Simulation summary

Q: What does DFT (r2SCAN) give for Ga2AlBP4 (P3m1) (+3% (10-10) biaxial strain)?
A: The theoretical band gap is 0.79 eV.

Task: estimate the TPSS result for Ba4Te3O (Pm-3m).
Answer: theoretical band gap 1.03 eV

Task: estimate the hybrid DFT (HSE06) result for MoCl6 (R-3) (at 8 GPa).
Answer: theoretical band gap 1.26 eV

Q: What does LDA+U give for CsK4CuO2Se (P4/mmm) (+0.75% uniaxial strain parallel to [001])?
A: The theoretical band gap is 1.42 eV.

Task: estimate the LAK result for B2NAs (I-42d) (same cell size and shape as B2NP).
Answer: theoretical band gap 2.87 eV

Task: estimate the GLLB-SC result for Cs2TlCl3 (Immm).
Answer: theoretical band gap 6.92 eV

Task: estimate the TM result for MgLaCu2Ge2 (P-3m1).
Answer: theoretical band gap 0.00 eV

Task: estimate the HSEsol result for La3FeSb (P4mm).
Answer: theoretical band gap 0.00 eV

Q: What does hybrid DFT (HSE06) give for CsAlTe2 (C2) (same cell size and shape as CsGaTe2)?
A: The theoretical band gap is 2.97 eV.

Q: What does hybrid DFT (HSE06) give for LaMg2Si2 (I4/mmm)?
A: The theoretical band gap is 0.00 eV.

Q: What does DFT (r2SCAN) give for LuCu2In (Fm-3m) (on the lattice of LuAu2In)?
A: The theoretical band gap is 0.00 eV.

Task: estimate the B3LYP result for MgHfSiO5 (Cc).
Answer: theoretical band gap 6.55 eV

Task: estimate the HSEsol result for Ti2NiAu (P4mm) (ε_biax = +2.4% in the (100) plane, all other strains zero).
Answer: theoretical band gap 0.00 eV

Q: What does hybrid DFT (HSE06) give for MgAs2 (I4122)?
A: The theoretical band gap is 1.51 eV.

Task: estimate the HISS result for TiW3 (P4/mmm).
Answer: theoretical band gap 0.00 eV

Task: estimate the HISS+SOC result for Nb2Pt (I4/mcm) (+1.6% (001) biaxial strain).
Answer: theoretical band gap 0.00 eV
Experiment gives unstrained Nb2Pt (P42/mnm) a band gap of 0 eV (a metal, no gap).

Q: What does GW (G0W0@HSE06) give for boron nitride (Fmm2) (at 1.5 GPa)?
A: The theoretical band gap is 5.20 eV.
When BN (phase not stated) at ambient pressure is measured, the band gap is 6.4 eV (300 K, indirect).

Task: estimate the DD-PBE0 result for InGa2P2Sb (Imm2) (-1.5% uniaxial strain parallel to [010]).
Answer: theoretical band gap 0.59 eV

Q: What does hybrid DFT (HSE06) give for ScIn3GaN5 (R3m)?
A: The theoretical band gap is 1.41 eV.

Task: estimate the DFT (r2SCAN) result for actinium(III) oxide (P-3m1) (at 8 GPa).
Answer: theoretical band gap 4.25 eV

Task: estimate the hybrid DFT (HSE06) result for SbNO (Cc).
Answer: theoretical band gap 2.75 eV

Task: estimate the hybrid DFT (HSE06) result for HfZrIn (P63/mmc).
Answer: theoretical band gap 0.00 eV

Q: What does HISS give for AsTe2 (C2/m) (+4.5% shear strain between [001] and [010])?
A: The theoretical band gap is 0.00 eV.

Task: estimate the hybrid DFT (HSE06) result for In3Al3Sb2As4 (P3m1).
Answer: theoretical band gap 0.83 eV